Simulation summary

Compound & Method & Remark & Q along [1-100] (formation + migration) [eV] & Q along [11-2-3] (formation + migration) [eV] & Activation energy in the easiest direction minus the bulk value [eV] & Q$_{gb}$ − Q$_{v}$ + E$_{seg}$ (minimum over directions, E$_{seg}$ < 0 for segregation) [eV] \\
\hline
B diffusion along the [1-100] symmetric tilt boundary with a (11-22) boundary plane in hcp Ru & DFT (PBEsol) & the same calculation in r2SCAN missed its lab check & 3.11 & 2.39 & 0.58 & -1.04 \\